Computed values

Formula; Symmetry; Case; Method; Formation energy from the elements [eV per atom]
La2Co17C3; R-3m; -; GGA-PBE; 0.02
Ga2AlN3; P3m1; P3m1-ordered, unlike-pair fraction 17%; r²SCAN; -0.97